First-principles data

- amorphous InGaZnO4 of low density (4.75 g/cm³), Ga atom (bonded to 4 O at 1.82 to 1.85 Å), defect-free, quenched sample 2: HSE06 on r2SCAN geometries (remark: such values missed their lab check; a learned potential made the glass) ⁷¹Ga quadrupole coupling constant (C_Q) 11.3 MHz